Computed values

Compound & Symmetry & Case & Method & Result \\
\hline
AgTlGeF₆ & P312, trigonal & - & DFT (PBEsol) & elastic modulus C13 17.09 GPa; elastic modulus C33 22.17 GPa; elastic modulus C44 9.16 GPa; Poisson's ratio (Hill) 0.396 \\
Fe₂P₂O₇ & C2/m, monoclinic & Ag_Fe, 1 of 6 replaced & PBEsol+DMFT & largest screened d-shell local moment in the paramagnetic phase 3.865 μ_B; maximum equal-time d-shell moment 3.882 μ_B \\
WRuIr₂O₈ & Cmm2, orthorhombic & - & r2SCAN meta-GGA & density of electronic states g(E) within roughly 0.4 eV on either side of the Fermi level 0.445 states/eV per atom \\
Ag2HgGeS2Se2 & C2 & - & r²SCAN+rVV10 & calculated largest energy gap near the Fermi level 0.334 eV; calculated occupied-unoccupied gap 0.334 eV \\
Mg2LaAg & F-43m & K substituting for La, 1 in 8 & DFT-LDA & density of electronic states g(E) within roughly 0.4 eV on either side of the Fermi level 0.648 states/eV per atom \\
Ru₂GeSi(110) & Fm3̄m, cubic & 6.3 Å thick & r2SCAN meta-GGA & density of electronic states g(E) within roughly 0.2 eV on either side of the Fermi level 0.514 states/eV per atom \\
rhombohedral BaBiO₃(112̄0) & R3̄, rhombohedral & 6.2 Å thick & vdW-DF2 & E_vac − E_CBM 4.57 eV \\
MgV₂O₆ & C2/m, monoclinic & neutral Oᵢ, 27-atom supercell & HSE06 hybrid DFT & calculated largest energy gap near the Fermi level 3.666 eV; calculated occupied-unoccupied gap 3.666 eV \\